According to r²SCAN+D3(BJ), Y₂GeCl₂ (R3̄m) has a hole eff. mass (directional harmonic avg.) of 0.542 m_0.
At the DFT-PBEsol level, Pb₄SrBaO₆ (Amm2) (fixed BaSrSn₄O₆ cell) shows a hole eff. mass (directional harmonic avg.) of 0.503 m_0.
At the DFT-PBEsol level, Al₂InScN₄ (C2/m) (remark: doubtful: two programs disagree under PBEsol) shows a hole eff. mass (directional harmonic avg.) of 0.527 m_0.
According to vdW-DF2, C7H3F2As (P21/m) (at 4 GPa) has a hole eff. mass (directional harmonic avg.) of 2.172 m_0.
At the r²SCAN+rVV10 level, InB2N3 (P63/m) (remark: doubtful) shows a hole eff. mass (directional harmonic avg.) of 1.641 m_0.
At the r²SCAN+D3(BJ) level, Sn₄HfS₈Se₂ (C2/m) shows a hole eff. mass (directional harmonic avg.) of 0.486 m_0.
At the DFT-r2SCAN level, LuLiO₂ (I4₁/amd) (+1.5% equibiaxial strain in (110)) shows a hole eff. mass (directional harmonic avg.) of 1.010 m_0, a strain energy per atom of 3.021 meV per atom and a direction-averaged in-plane stress σip (positive for tension) of 3.224 GPa.
According to optB88-vdW, C₈H₆Se₂ (P2₁/c) (fixed C₈H₆S₂ cell) has a hole eff. mass (directional harmonic avg.) of 3.184 m_0.